Relaxed structures from a DFT study of Mo on Si's site at the Si core of the basal 90° Shockley partial in SiC (P63mc)

They can include metastable forms and reference structures, such as a clean host or a free molecule. Learned potentials proposed many of the starting structures, and made any amorphous part.

The defect in the dipole's cell (C448MoSi447, net moment 2 μB), relaxed in r2SCAN:
896
Lattice="19.5304 -20.1947 -1.4829 17.7455 20.1947 1.5496 0 0 12.3107" pbc="T T T"
C 7.013 -2.978 -0.083
Si 5.335 -2.253 -0.1
C 19.102 -17.971 -0.022
Si 20.899 -17.346 -0.026
C 20.981 -15.451 -0.004
C 15.683 -15.43 0
Si 17.456 -14.805 0.001
Si 22.773 -14.827 0
C 17.495 -12.911 0.019
C 22.813 -12.92 0.024
Si 15.729 -12.285 0.02
Si 21.039 -12.286 0.023
Si 26.387 -12.314 0.045
C 10.427 -10.417 0.028
C 15.733 -10.402 0.036
C 21.051 -10.39 0.04
Si 13.96 -9.784 0.037
Si 19.271 -9.761 0.042
Si 24.62 -9.745 0.047
C 8.648 -7.951 0.007
Si 10.421 -7.358 0.039
C 31.822 -5.33 0.03
Si 6.936 -4.852 -0.031
Si 28.198 -4.573 0.045
C 33.749 -2.819 0.005
C 28.21 -2.564 0.032
Si 31.983 -2.155 -0.003
C 26.399 -10.394 0.05
C 13.941 -7.904 0.053
C 19.252 -7.863 0.058
C 24.62 -7.824 0.059
C 29.975 -7.826 0.051
Si 15.696 -7.262 0.06
Si 21.024 -7.229 0.061
Si 26.405 -7.173 0.06
C 10.413 -5.509 0.062
C 15.646 -5.377 0.082
C 20.973 -5.336 0.078
C 26.396 -5.242 0.07
Si 12.14 -4.821 0.084
Si 17.393 -4.729 0.084
Si 22.742 -4.688 0.081
C 12.085 -2.935 0.13
C 17.279 -2.836 0.104
C 22.629 -2.792 0.103
Si 15.482 -2.22 0.118
Si 20.798 -2.186 0.102
Si 26.265 -2.079 0.098
C 15.255 -0.335 0.145
C 20.585 -0.302 0.12
Si 18.772 0.324 0.117
Si 24.108 0.417 0.116
Si 10.322 -2.408 0.156
C 26.03 -0.169 0.182
Si 13.427 0.278 0.194
C 9.898 -0.574 0.452
C 8.31 -0.558 1.102
Si 7.892 -2.391 1.443
C 2.932 -0.317 1.42
Si 4.759 0.293 1.37
C 4.937 2.185 1.434
Si 6.776 2.768 1.44
Si 18.244 -17.334 1.521
C 23.655 -15.47 1.535
C 18.325 -15.442 1.537
Si 14.827 -14.782 1.542
Si 20.107 -14.813 1.538
Si 7.767 -7.349 1.539
C 7.781 -5.494 1.522
C 4.439 -2.874 1.451
Si 2.716 -2.213 1.456
Si 34.679 -2.188 1.541
C 29.805 -0.283 1.516
C 34.89 -0.295 1.514
Si 36.688 0.331 1.516
Si 31.484 0.371 1.495
C 31.586 2.261 1.533
Si 33.355 2.877 1.532
Si 28.15 3.015 1.538
C 6.818 4.677 1.495
Si 10.429 10.438 1.543
C 15.801 12.308 1.533
C 21.1 12.285 1.536
Si 17.585 12.932 1.53
Si 22.872 12.889 1.536
Si 12.247 12.967 1.529
C 17.647 14.824 1.511
C 22.91 14.765 1.513
Si 14.107 15.481 1.51
Si 19.437 15.453 1.505
C 19.558 17.349 1.475
Si 17.815 17.995 1.479
C 14.852 -12.899 1.559
C 20.149 -12.913 1.558
C 25.487 -12.944 1.577
Si 13.087 -12.277 1.559
Si 18.379 -12.285 1.56
Si 23.71 -12.294 1.568
C 13.085 -10.409 1.572
C 18.387 -10.395 1.577
C 23.725 -10.387 1.582
Si 11.311 -9.809 1.57
Si 16.611 -9.769 1.578
Si 21.942 -9.753 1.582
Si 27.291 -9.746 1.592
C 11.302 -7.947 1.579
C 16.588 -7.878 1.596
C 21.931 -7.847 1.597
C 27.299 -7.816 1.597
Si 13.054 -7.301 1.594
Si 18.352 -7.244 1.6
Si 23.711 -7.205 1.6
Si 29.084 -7.173 1.59
C 13.02 -5.426 1.619
C 18.297 -5.356 1.618
C 23.675 -5.301 1.614
C 29.105 -5.236 1.582
Si 9.543 -4.918 1.603
Si 14.753 -4.754 1.625
Si 20.055 -4.713 1.62
Si 30.949 -4.68 1.572
Si 25.458 -4.636 1.616
C 19.937 -2.82 1.637
C 31.049 -2.798 1.551
C 25.379 -2.723 1.637
Si 18.127 -2.203 1.643
Si 23.51 -2.15 1.637
Si 29.287 -2.082 1.581
Si 21.45 0.346 1.644
C 10.508 2.085 1.648
C 15.936 2.201 1.643
C 21.252 2.233 1.627
C 26.393 2.43 1.639
Si 12.302 2.768 1.644
Si 17.698 2.838 1.629
Si 22.985 2.886 1.628
C 12.235 4.672 1.602
C 17.612 4.727 1.604
C 22.918 4.767 1.601
C 28.167 4.868 1.561
Si 8.624 5.287 1.561
Si 14.018 5.331 1.599
Si 19.375 5.368 1.598
Si 24.66 5.441 1.592
Si 29.937 5.44 1.553
C 8.634 7.22 1.555
C 13.99 7.239 1.576
C 19.337 7.26 1.579
C 24.639 7.307 1.578
C 29.949 7.313 1.569
Si 12.202 7.864 1.568
Si 17.556 7.88 1.575
Si 22.866 7.899 1.576
Si 28.177 7.919 1.569
C 12.206 9.777 1.551
C 17.549 9.771 1.556
C 22.854 9.77 1.562
Si 15.776 10.406 1.551
Si 21.087 10.4 1.555
Si 26.396 10.381 1.567
C 9.559 -3.087 1.666
C 14.652 -2.861 1.655
Si 12.868 -2.262 1.678
C 17.922 -0.317 1.655
C 23.299 -0.265 1.657
Si 16.106 0.308 1.673
C 12.577 -0.379 1.76
Si 26.618 0.613 1.843
Si 10.705 0.185 1.891
Si 7.492 0.207 2.75
Si 28.93 0.557 2.847
C 5.62 -0.359 2.88
Si 6.936 -4.851 3.047
C 7.013 -2.978 2.995
Si 5.335 -2.253 2.978
C 32.293 -0.272 3.047
Si 2.074 0.321 2.969
C 7.684 2.106 2.969
C 2.24 2.213 2.99
Si 4.054 2.827 2.982
Si 5.928 5.333 3.036
C 20.291 14.808 3.048
Si 22.072 15.424 3.044
Si 16.783 15.464 3.047
C 16.904 17.361 3.024
C 19.103 -17.97 3.059
Si 20.899 -17.345 3.053
C 20.981 -15.451 3.074
C 15.685 -15.427 3.077
Si 17.458 -14.804 3.079
Si 22.773 -14.826 3.078
C 17.496 -12.91 3.097
C 22.813 -12.92 3.101
Si 15.732 -12.28 3.099
Si 21.039 -12.286 3.101
Si 26.387 -12.314 3.123
C 10.427 -10.415 3.106
C 15.734 -10.399 3.115
C 21.051 -10.39 3.117
C 26.399 -10.395 3.128
Si 13.96 -9.783 3.115
Si 19.271 -9.761 3.119
Si 24.619 -9.746 3.125
C 8.648 -7.95 3.084
C 13.941 -7.903 3.131
C 19.252 -7.863 3.136
C 24.617 -7.828 3.136
C 29.975 -7.826 3.131
Si 10.421 -7.358 3.117
Si 15.696 -7.262 3.138
Si 21.024 -7.229 3.139
Si 26.401 -7.176 3.138
C 10.413 -5.508 3.14
C 26.389 -5.253 3.147
C 31.823 -5.328 3.118
Si 28.19 -4.583 3.123
C 33.756 -2.821 3.089
C 28.189 -2.619 3.102
Si 31.996 -2.154 3.082
Si 34.064 0.344 3.063
C 34.208 2.237 3.07
C 28.995 2.397 3.07
Si 9.543 2.692 3.139
Si 30.766 2.94 3.07
C 9.526 4.627 3.118
C 14.933 4.709 3.143
C 20.272 4.739 3.14
C 25.535 4.85 3.14
C 30.805 4.812 3.089
Si 11.318 5.296 3.131
Si 16.706 5.354 3.138
Si 22.026 5.387 3.136
Si 27.295 5.472 3.103
C 11.309 7.22 3.109
C 16.669 7.252 3.117
C 21.992 7.272 3.118
C 27.29 7.331 3.109
Si 9.529 7.865 3.094
Si 14.883 7.872 3.112
Si 20.217 7.887 3.115
Si 25.516 7.917 3.115
C 9.536 9.789 3.083
C 14.882 9.771 3.093
C 20.206 9.77 3.097
C 25.509 9.777 3.107
Si 13.105 10.414 3.088
Si 18.437 10.405 3.092
Si 23.736 10.389 3.099
C 13.129 12.324 3.073
C 18.458 12.3 3.073
C 23.739 12.262 3.08
Si 14.922 12.942 3.069
Si 20.234 12.92 3.07
C 14.981 14.836 3.053
C 15.645 -5.377 3.16
C 20.973 -5.336 3.154
Si 12.14 -4.821 3.162
Si 17.393 -4.729 3.161
Si 22.743 -4.688 3.156
C 12.085 -2.935 3.208
C 17.278 -2.836 3.18
C 22.632 -2.791 3.17
Si 10.322 -2.408 3.234
Si 15.482 -2.22 3.195
Si 20.801 -2.186 3.173
Si 26.26 -2.073 3.187
C 15.254 -0.335 3.22
C 20.598 -0.301 3.179
Si 18.777 0.324 3.184
Si 24.078 0.386 3.238
C 13.243 2.17 3.195
C 18.605 2.216 3.169
C 23.86 2.269 3.177
Si 15.016 2.818 3.176
Si 20.354 2.854 3.163
Si 25.553 2.997 3.177
C 25.908 -0.204 3.337
Si 13.427 0.278 3.271
C 9.898 -0.574 3.529
C 8.311 -0.558 4.179
Si 4.76 0.293 4.448
C 4.44 -2.874 4.529
Si 7.892 -2.391 4.521
Si 2.716 -2.213 4.535
C 2.933 -0.317 4.499
C 29.609 -0.193 4.453
Si 31.422 0.383 4.544
C 4.937 2.185 4.512
Si 6.776 2.768 4.518
C 18.01 19.891 4.538
Si 18.239 -17.335 4.6
C 23.654 -15.47 4.613
C 18.324 -15.443 4.615
Si 14.828 -14.78 4.62
Si 20.106 -14.813 4.616
C 14.853 -12.897 4.636
C 20.148 -12.913 4.636
Si 13.087 -12.276 4.638
Si 18.379 -12.285 4.639
Si 23.71 -12.295 4.646
Si 11.311 -9.809 4.648
Si 7.767 -7.349 4.617
C 7.781 -5.493 4.6
Si 30.931 -4.662 4.65
C 31.006 -2.761 4.625
Si 34.68 -2.187 4.623
Si 29.216 -2.054 4.609
C 34.897 -0.294 4.605
Si 36.692 0.332 4.601
C 31.582 2.272 4.603
Si 33.358 2.878 4.61
Si 28.161 3.026 4.627
C 6.818 4.677 4.573
C 28.172 4.872 4.632
Si 8.625 5.287 4.639
Si 29.943 5.449 4.632
C 8.635 7.22 4.632
C 29.95 7.318 4.646
Si 12.203 7.863 4.646
Si 28.176 7.921 4.649
C 12.206 9.777 4.629
C 17.549 9.771 4.634
C 22.854 9.771 4.64
Si 10.43 10.437 4.622
Si 15.775 10.406 4.63
Si 21.087 10.4 4.633
Si 26.396 10.382 4.645
C 15.801 12.308 4.612
C 21.099 12.286 4.613
Si 17.585 12.932 4.608
Si 22.871 12.889 4.614
Si 12.247 12.968 4.612
C 17.647 14.823 4.589
C 22.91 14.765 4.591
Si 14.11 15.48 4.591
Si 19.437 15.453 4.583
C 19.559 17.349 4.554
Si 17.816 17.995 4.559
C 25.486 -12.944 4.655
C 13.086 -10.409 4.651
C 18.387 -10.395 4.655
C 23.724 -10.388 4.66
Si 16.611 -9.768 4.657
Si 21.941 -9.754 4.66
Si 27.291 -9.747 4.67
C 11.302 -7.947 4.657
C 16.588 -7.877 4.674
C 21.929 -7.849 4.675
C 27.297 -7.818 4.674
Si 13.054 -7.301 4.672
Si 18.352 -7.244 4.678
Si 23.708 -7.208 4.677
Si 29.083 -7.173 4.669
C 13.02 -5.426 4.697
C 18.297 -5.355 4.695
C 23.668 -5.307 4.69
C 29.098 -5.24 4.661
Si 9.544 -4.918 4.68
Si 14.753 -4.754 4.703
Si 20.055 -4.713 4.696
Si 25.449 -4.643 4.693
C 9.559 -3.087 4.744
C 14.653 -2.861 4.733
C 19.937 -2.819 4.709
C 25.359 -2.741 4.712
Si 18.127 -2.202 4.717
Si 23.493 -2.154 4.716
C 17.922 -0.316 4.724
C 23.226 -0.276 4.746
Si 16.106 0.308 4.747
Si 21.42 0.342 4.726
C 10.509 2.085 4.725
C 15.935 2.201 4.718
C 21.241 2.232 4.706
C 26.421 2.399 4.708
Si 12.302 2.768 4.722
Si 17.696 2.838 4.705
Si 22.976 2.884 4.707
C 12.235 4.672 4.679
C 17.611 4.726 4.68
C 22.913 4.767 4.679
Si 14.018 5.331 4.677
Si 19.374 5.368 4.675
Si 24.654 5.444 4.673
C 13.99 7.239 4.654
C 19.336 7.26 4.656
C 24.637 7.311 4.657
Si 17.556 7.88 4.653
Si 22.864 7.901 4.654
Si 12.869 -2.261 4.756
C 12.578 -0.378 4.837
Si 10.705 0.185 4.968
Si 26.634 0.56 4.952
Si 7.493 0.207 5.827
Si 28.818 0.56 5.95
C 5.621 -0.359 5.958
Si 2.075 0.321 6.049
C 7.684 2.106 6.047
C 19.097 -17.971 6.137
Si 20.896 -17.346 6.13
Si 6.936 -4.852 6.125
C 7.013 -2.978 6.073
Si 5.335 -2.253 6.056
C 32.226 -0.264 6.104
Si 34.031 0.347 6.131
C 2.239 2.213 6.069
C 34.199 2.237 6.148
C 29.002 2.403 6.145
Si 4.053 2.827 6.06
Si 30.762 2.942 6.149
Si 5.928 5.333 6.114
Si 14.922 12.942 6.149
Si 20.234 12.92 6.148
C 14.981 14.837 6.133
C 20.291 14.809 6.127
Si 22.072 15.424 6.122
Si 16.783 15.464 6.126
C 16.904 17.361 6.105
C 20.979 -15.451 6.152
C 15.682 -15.429 6.156
Si 17.455 -14.805 6.158
Si 22.772 -14.827 6.156
C 17.495 -12.911 6.175
C 22.812 -12.921 6.179
Si 15.731 -12.281 6.178
Si 21.038 -12.287 6.179
Si 26.387 -12.314 6.201
C 10.426 -10.418 6.184
C 15.734 -10.4 6.193
C 21.051 -10.391 6.195
C 26.398 -10.395 6.206
Si 13.96 -9.784 6.194
Si 19.27 -9.762 6.198
Si 24.618 -9.747 6.202
C 8.648 -7.951 6.162
C 13.941 -7.904 6.209
C 19.25 -7.864 6.214
C 24.615 -7.829 6.214
C 29.974 -7.826 6.209
Si 10.421 -7.358 6.195
Si 15.696 -7.262 6.216
Si 21.021 -7.231 6.216
Si 26.4 -7.178 6.215
C 10.414 -5.508 6.218
C 15.646 -5.377 6.238
C 20.969 -5.338 6.232
C 26.384 -5.256 6.224
C 31.815 -5.318 6.192
Si 12.14 -4.821 6.239
Si 17.394 -4.728 6.239
Si 22.737 -4.693 6.233
Si 28.181 -4.575 6.195
C 22.619 -2.799 6.248
C 33.738 -2.812 6.163
C 28.167 -2.602 6.168
Si 31.968 -2.15 6.157
C 18.596 2.216 6.246
C 23.853 2.265 6.247
Si 9.543 2.692 6.216
Si 20.344 2.855 6.239
Si 25.557 2.98 6.239
C 9.526 4.626 6.196
C 14.933 4.709 6.221
C 20.267 4.741 6.217
C 25.535 4.84 6.209
C 30.807 4.815 6.166
Si 11.318 5.296 6.209
Si 16.706 5.353 6.215
Si 22.02 5.389 6.212
Si 27.295 5.467 6.181
C 11.309 7.219 6.187
C 16.669 7.252 6.194
C 21.99 7.273 6.195
C 27.29 7.327 6.186
Si 9.529 7.865 6.172
Si 14.883 7.872 6.19
Si 20.215 7.887 6.192
Si 25.516 7.919 6.191
C 9.536 9.789 6.161
C 14.882 9.771 6.172
C 20.205 9.77 6.175
C 25.51 9.778 6.184
Si 13.105 10.414 6.167
Si 18.436 10.405 6.17
Si 23.736 10.39 6.176
C 13.129 12.324 6.153
C 18.458 12.3 6.151
C 23.739 12.262 6.158
C 12.086 -2.935 6.285
C 17.281 -2.835 6.258
Si 10.322 -2.408 6.311
Si 15.483 -2.22 6.272
Si 20.791 -2.185 6.25
Si 26.22 -2.077 6.262
C 15.258 -0.334 6.298
C 20.563 -0.302 6.256
Si 13.428 0.278 6.348
Si 18.762 0.324 6.261
Si 24.023 0.373 6.309
C 13.244 2.17 6.273
Si 15.017 2.817 6.254
C 25.805 -0.227 6.397
C 9.899 -0.574 6.607
C 8.311 -0.558 7.257
C 29.584 -0.185 7.524
Si 4.761 0.293 7.526
C 4.44 -2.875 7.607
Si 7.892 -2.391 7.598
Si 2.717 -2.213 7.612
C 2.935 -0.318 7.577
Si 31.385 0.384 7.632
C 4.937 2.185 7.59
Si 6.776 2.768 7.596
C 19.559 17.35 7.632
Si 17.815 17.996 7.638
C 18.012 19.891 7.62
Si 18.233 -17.336 7.679
C 23.654 -15.471 7.69
C 18.321 -15.444 7.694
Si 14.821 -14.787 7.699
Si 20.104 -14.814 7.695
C 14.851 -12.902 7.713
C 20.147 -12.914 7.714
C 25.486 -12.944 7.733
Si 13.085 -12.282 7.718
Si 18.378 -12.286 7.717
Si 23.71 -12.295 7.723
C 13.085 -10.412 7.729
C 18.386 -10.396 7.733
C 23.724 -10.388 7.737
Si 11.312 -9.81 7.726
Si 16.611 -9.769 7.736
Si 21.94 -9.755 7.738
Si 27.291 -9.746 7.748
C 11.302 -7.947 7.734
Si 7.767 -7.35 7.695
Si 13.054 -7.301 7.75
Si 29.08 -7.17 7.746
C 7.781 -5.494 7.678
C 29.092 -5.236 7.736
Si 30.925 -4.657 7.727
C 30.994 -2.757 7.704
Si 34.67 -2.185 7.697
Si 29.201 -2.041 7.675
C 34.871 -0.292 7.674
Si 36.678 0.332 7.674
C 31.574 2.271 7.683
Si 33.348 2.877 7.69
Si 28.158 3.013 7.705
C 6.818 4.677 7.651
C 28.17 4.863 7.71
Si 8.625 5.287 7.716
Si 24.652 5.446 7.741
Si 29.941 5.443 7.712
C 8.634 7.22 7.71
C 13.99 7.238 7.732
C 19.336 7.26 7.734
C 24.636 7.311 7.73
C 29.949 7.314 7.724
Si 12.202 7.863 7.724
Si 17.556 7.88 7.731
Si 22.864 7.901 7.731
Si 28.176 7.917 7.727
C 12.206 9.776 7.707
C 17.549 9.771 7.712
C 22.853 9.771 7.717
Si 10.43 10.438 7.7
Si 15.776 10.407 7.707
Si 21.087 10.4 7.711
Si 26.397 10.381 7.723
C 15.801 12.308 7.69
C 21.099 12.286 7.691
Si 17.585 12.932 7.687
Si 22.872 12.889 7.692
Si 12.244 12.974 7.688
C 17.648 14.824 7.668
C 22.91 14.765 7.669
Si 14.102 15.485 7.667
Si 19.438 15.453 7.661
C 16.588 -7.878 7.752
C 21.927 -7.851 7.753
C 27.296 -7.817 7.752
Si 18.352 -7.244 7.756
Si 23.705 -7.21 7.755
C 13.021 -5.426 7.774
C 18.297 -5.355 7.774
C 23.663 -5.31 7.769
Si 9.544 -4.918 7.758
Si 14.754 -4.754 7.781
Si 20.055 -4.713 7.775
Si 25.442 -4.649 7.769
C 9.559 -3.087 7.822
C 14.654 -2.86 7.81
C 19.938 -2.818 7.792
C 25.339 -2.755 7.79
Si 12.869 -2.261 7.833
Si 18.127 -2.201 7.798
Si 23.475 -2.154 7.792
C 17.921 -0.315 7.809
C 23.161 -0.28 7.812
Si 16.106 0.309 7.828
Si 21.387 0.341 7.798
C 10.509 2.085 7.803
C 15.934 2.201 7.798
C 21.23 2.233 7.779
C 26.414 2.39 7.772
Si 12.302 2.768 7.8
Si 17.695 2.838 7.784
Si 22.964 2.887 7.773
C 12.235 4.671 7.757
C 17.61 4.726 7.759
C 22.909 4.77 7.752
Si 14.018 5.331 7.755
Si 19.373 5.368 7.754
C 12.579 -0.378 7.915
Si 10.706 0.185 8.046
Si 26.583 0.537 7.964
Si 7.493 0.207 8.905
C 5.622 -0.359 9.036
Si 5.335 -2.253 9.133
Si 2.073 0.321 9.123
Si 28.785 0.524 9.075
C 7.684 2.106 9.125
C 2.239 2.213 9.146
Si 4.053 2.826 9.137
C 19.099 -17.971 9.211
Si 20.897 -17.346 9.207
C 20.98 -15.452 9.229
C 15.677 -15.434 9.235
Si 17.451 -14.808 9.236
Si 22.772 -14.827 9.233
C 8.648 -7.952 9.24
Si 6.936 -4.852 9.202
C 7.014 -2.979 9.15
C 33.736 -2.811 9.239
C 28.154 -2.603 9.24
Si 31.965 -2.146 9.233
C 32.209 -0.261 9.189
Si 34.015 0.347 9.21
C 34.191 2.236 9.229
C 28.987 2.379 9.226
Si 30.746 2.926 9.232
C 30.801 4.804 9.246
Si 5.927 5.333 9.191
Si 9.529 7.866 9.25
C 9.536 9.789 9.239
C 14.881 9.771 9.249
Si 13.105 10.415 9.243
Si 18.437 10.405 9.248
C 13.128 12.327 9.228
C 18.458 12.3 9.228
C 23.74 12.261 9.236
Si 14.921 12.944 9.225
Si 20.235 12.92 9.226
C 14.978 14.84 9.208
C 20.291 14.808 9.204
Si 22.072 15.423 9.199
Si 16.781 15.466 9.203
C 16.897 17.364 9.18
C 17.493 -12.913 9.253
C 22.812 -12.921 9.257
Si 15.728 -12.286 9.256
Si 21.038 -12.287 9.257
Si 26.387 -12.314 9.279
C 10.427 -10.419 9.261
C 15.733 -10.403 9.271
C 21.051 -10.391 9.273
C 26.398 -10.395 9.284
Si 13.96 -9.785 9.271
Si 19.27 -9.762 9.275
Si 24.618 -9.747 9.28
C 13.941 -7.904 9.286
C 19.251 -7.864 9.292
C 24.615 -7.829 9.292
C 29.973 -7.823 9.286
Si 10.421 -7.358 9.272
Si 15.696 -7.262 9.294
Si 21.023 -7.23 9.294
Si 26.399 -7.176 9.293
C 10.414 -5.509 9.295
C 15.646 -5.377 9.315
C 20.971 -5.336 9.311
C 26.382 -5.255 9.303
C 31.815 -5.32 9.266
Si 12.14 -4.821 9.317
Si 17.393 -4.728 9.317
Si 22.74 -4.69 9.315
Si 28.176 -4.572 9.269
C 17.28 -2.835 9.337
C 22.624 -2.793 9.337
Si 20.793 -2.183 9.335
Si 26.208 -2.076 9.322
Si 18.766 0.324 9.349
Si 23.967 0.377 9.346
C 18.599 2.216 9.327
C 23.837 2.27 9.31
Si 9.543 2.692 9.294
Si 15.017 2.817 9.333
Si 20.347 2.855 9.319
Si 25.536 2.999 9.289
C 9.526 4.626 9.273
C 14.933 4.709 9.299
C 20.27 4.74 9.296
C 25.529 4.851 9.275
Si 11.318 5.296 9.287
Si 16.706 5.354 9.294
Si 22.023 5.389 9.29
Si 27.297 5.455 9.262
C 11.309 7.219 9.265
C 16.669 7.252 9.273
C 21.991 7.273 9.273
C 27.291 7.32 9.265
Si 14.883 7.872 9.268
Si 20.216 7.887 9.27
Si 25.518 7.913 9.268
C 20.205 9.77 9.253
C 25.51 9.774 9.262
Si 23.737 10.388 9.254
C 12.086 -2.935 9.363
Si 10.322 -2.408 9.389
Si 15.483 -2.22 9.351
C 15.257 -0.334 9.378
C 20.573 -0.299 9.352
C 25.697 -0.244 9.376
Si 13.428 0.278 9.427
C 13.244 2.17 9.351
C 9.899 -0.574 9.685
C 8.311 -0.558 10.335
C 29.598 -0.229 10.581
Si 4.76 0.293 10.603
C 4.439 -2.875 10.684
Si 7.892 -2.391 10.676
Si 2.716 -2.213 10.689
Si 29.228 -2.048 10.726
C 2.933 -0.317 10.652
C 34.882 -0.294 10.742
Si 36.683 0.331 10.747
Si 31.358 0.378 10.738
C 4.937 2.184 10.667
Si 6.776 2.768 10.673
C 6.818 4.677 10.728
C 17.647 14.824 10.744
C 22.91 14.765 10.747
Si 14.101 15.486 10.743
Si 19.437 15.453 10.738
C 19.558 17.35 10.708
Si 17.814 17.996 10.712
C 18.008 19.891 10.69
Si 18.239 -17.336 10.753
C 23.655 -15.47 10.768
C 18.323 -15.444 10.77
Si 14.811 -14.8 10.776
Si 20.105 -14.814 10.771
C 14.846 -12.909 10.791
C 20.148 -12.914 10.792
C 25.486 -12.944 10.81
Si 13.084 -12.281 10.792
Si 18.378 -12.286 10.794
Si 23.71 -12.294 10.801
C 13.085 -10.412 10.805
C 18.387 -10.396 10.81
C 23.725 -10.387 10.816
Si 11.311 -9.81 10.802
Si 16.611 -9.769 10.812
Si 21.942 -9.754 10.815
Si 27.291 -9.746 10.825
C 11.302 -7.947 10.812
C 16.588 -7.878 10.83
C 21.93 -7.848 10.831
C 27.297 -7.815 10.83
Si 7.767 -7.35 10.772
Si 13.054 -7.301 10.827
Si 18.352 -7.244 10.833
Si 23.709 -7.206 10.833
Si 29.081 -7.168 10.823
C 7.781 -5.494 10.755
C 23.671 -5.303 10.849
C 29.096 -5.228 10.813
Si 9.543 -4.918 10.836
Si 30.934 -4.663 10.804
C 31.011 -2.769 10.782
Si 34.674 -2.187 10.771
Si 26.537 0.587 10.769
C 31.56 2.262 10.769
C 26.372 2.423 10.819
Si 33.337 2.871 10.772
Si 28.15 2.959 10.797
C 12.235 4.672 10.835
C 17.611 4.727 10.837
C 22.915 4.769 10.832
C 28.167 4.836 10.793
Si 8.624 5.287 10.794
Si 14.018 5.331 10.832
Si 19.375 5.368 10.832
Si 24.658 5.44 10.821
Si 29.933 5.427 10.792
C 8.634 7.22 10.788
C 13.99 7.239 10.81
C 19.337 7.26 10.812
C 24.638 7.307 10.81
C 29.947 7.305 10.803
Si 12.202 7.864 10.801
Si 17.556 7.88 10.808
Si 22.866 7.899 10.809
Si 28.177 7.916 10.803
C 12.205 9.777 10.784
C 17.549 9.771 10.79
C 22.854 9.77 10.795
Si 10.429 10.439 10.777
Si 15.776 10.407 10.784
Si 21.087 10.399 10.789
Si 26.397 10.38 10.8
C 15.801 12.308 10.766
C 21.1 12.285 10.769
Si 17.585 12.932 10.763
Si 22.872 12.889 10.77
Si 12.244 12.974 10.764
C 13.02 -5.426 10.852
C 18.297 -5.355 10.852
Si 14.753 -4.754 10.859
Si 20.055 -4.713 10.854
Si 25.452 -4.639 10.85
C 9.559 -3.088 10.899
C 14.653 -2.861 10.888
C 19.937 -2.819 10.873
C 25.363 -2.732 10.88
Si 12.869 -2.262 10.911
Si 18.127 -2.201 10.877
Si 23.49 -2.147 10.878
C 17.922 -0.316 10.892
C 23.224 -0.268 10.921
Si 16.106 0.309 10.908
Si 21.416 0.344 10.896
C 10.509 2.085 10.881
C 15.936 2.201 10.877
C 21.242 2.234 10.862
Si 12.302 2.768 10.878
Si 17.697 2.838 10.864
Si 22.975 2.889 10.85
C 12.578 -0.378 10.993
Si 10.705 0.185 11.124
Si 7.492 0.207 11.983
C 5.621 -0.359 12.113
Si 2.074 0.321 12.2
C 7.684 2.106 12.202
C 2.239 2.213 12.223
Si 4.053 2.826 12.214
C 32.256 -0.272 12.253
Mo 28.355 0.17 12.346
Si 34.042 0.343 12.278
C 34.2 2.234 12.302
C 28.935 2.302 12.333
Si 30.705 2.878 12.315
C 30.786 4.778 12.327
Si 5.928 5.333 12.269
Si 27.301 5.461 12.332
C 11.309 7.22 12.342
C 27.292 7.324 12.34
Si 9.529 7.865 12.327
Si 14.883 7.872 12.345
Si 20.217 7.886 12.348
Si 25.519 7.914 12.346
C 9.536 9.789 12.316
C 14.882 9.771 12.326
C 20.206 9.769 12.33
C 25.51 9.775 12.34
Si 13.105 10.414 12.32
Si 18.437 10.405 12.325
Si 23.737 10.388 12.332
C 13.129 12.324 12.303
C 18.458 12.3 12.305
C 23.739 12.261 12.314
Si 14.922 12.943 12.301
Si 20.234 12.92 12.303
C 14.98 14.838 12.283
C 20.291 14.808 12.281
Si 22.072 15.423 12.277
Si 16.782 15.465 12.279
C 16.9 17.362 12.256
C 13.244 2.17 12.429
C 18.604 2.216 12.405
C 23.861 2.28 12.396
Si 9.543 2.692 12.372
Si 15.017 2.818 12.411
Si 20.354 2.855 12.398
Si 25.559 2.991 12.382
C 9.526 4.627 12.351
C 14.933 4.709 12.377
C 20.272 4.74 12.375
C 25.54 4.844 12.363
Si 11.318 5.296 12.364
Si 16.706 5.354 12.372
Si 22.026 5.387 12.369
C 16.669 7.252 12.35
C 21.993 7.271 12.351
C 18.009 19.891 13.767
